BiGaO3 in Pcca by G0W0 from r²SCAN (with r²SCAN's spin-orbit coupling added) => calculated min. direct gap (G0W0, incl. SOC) 3.44 eV, calculated ΔEg (direct minus fundamental, SOC-corrected G0W0) 0.11 eV
L10 MnGa by vdW-DF-cx => maximum local moment m_max 2.46 Bohr magnetons, saturation magnetization 1.10 T, magnitude of the spin polarization at the Fermi level 24 %, energy of the lowest non-ferromagnetic order relative to the ferromagnetic state 38 meV per magnetic atom [experiment: MnGa (L1_0, P4/mmm): saturation magnetisation 0.78 T]
BiMgO3 in R3 by AMSET without the carriers' screening of phonons (r²SCAN's bands fitted to HSE06's, with spin-orbit coupling) => relative contribution of polar optical phonons to electron scattering in the pure crystal at 900 K 98 %, thermoelectric power factor (PF) anisotropy ratio, best/worst axis, with electron doping optimised for the best axis (AMSET, T = 900 K) 2.3, AMSET power factor at 900 K and optimal electron doping along the most favourable axis 3.1 μW/(cm K²), electrical conductivity σ calculated with AMSET for 10¹⁹ cm⁻³ electron doping at 900 K 3 S/cm, μe (n = 10¹⁹ cm⁻³, 900 K, AMSET) 2 cm²/(V s)
ordered ZnTe0.8S0.2 in P3m1 by r²SCAN+rVV10 => formation energy from the elements -0.57 eV/atom
TiNb2O6 in Pmn21 by DFT (r2SCAN) => crystal density 5.36 g cm⁻³, ΔE vs. competing phases 17 meV/atom, E_coh per atom 6.78 eV/atom
La3Cu3Bi4 in I-43d by DFT (r2SCAN) => crystal density 9.35 g cm⁻³, ΔE vs. competing phases 22 meV/atom, E_coh per atom 4.03 eV/atom
Ag2AlBSe4 in I-4 by an optimally tuned hybrid with spin-orbit coupling => calculated bandgap energy 2.87 eV
RhSbS in P213 by hybrid DFT (HSE06) => calculated minimum vertical gap between the valence and conduction bands 1.84 eV
NaPTeO5 in P-1 by Meep, on r²SCAN with the gap of HSE06 => wire-grid polarizer extinction ratio at 248 nm 0.4 dB, 248 nm transmittance as a wire-grid polarizer 99 %
(10-14)-oriented Sn4As3 surface in R-3m by r²SCAN+rVV10 => surface energy γ 0.58 J/m²
LiNbO3-type zinc metastannate by hybrid DFT (HSE06) => κ_lat (a axis, 300 K, HSE06 BTE) 7.34 W m-1 K-1, b-axis lattice thermal conductivity at 300 K (HSE06, phonon BTE) 7.34 W m-1 K-1, component of the lattice thermal conductivity tensor along c at 300 K (DFT-HSE06, BTE) 8.51 W m-1 K-1, Λ50 at 300 K (phonon BTE, HSE06) 55.4 nm, HSE06-BTE average κ_lat at 300 K with no isotope scattering 7.82 W m-1 K-1, HSE06-BTE ratio of four-phonon to total scattering for heat-conducting modes at T = 300 K 13.7 %
perovskite lanthanum indate, element: O by PBEsol, harmonic => single-axis r.m.s. vibration amplitude of oxygen at 298 K calculated with the PBEsol functional 0.095 angstrom
(110)-oriented LaY5Cu4 surface in P4/mmm by DFT (r2SCAN) => surface energy γ 1.07 J/m²
CsPt2Bi2 in I4/mmm by r²SCAN+rVV10 => calculated bandgap energy 0.00 eV
La3AlTe6 in Cmc21 by r²SCAN+rVV10 => magnetic moment per atom 0.00 μB per atom
LaIr5 in P6/mmm by optB86b-vdW => crystal density 17.08 g cm⁻³, ΔE vs. competing phases 110 meV/atom, electronic density of states at the Fermi level N(EF) 1.32 per eV per atom